CuRhGe (space group P4/nmm) | r2SCAN | calculated energy band gap: 0.00 eV